DFT results

When Ge1 Ir1 Mn1 (space group No. 194) is calculated with r2SCAN+rVV10, the theoretical band gap is 0.00 eV.
We ran r²SCAN on Mn1 Se4 Zr2 (space group No. 12) and found that its formation energy is -1.39 eV/atom.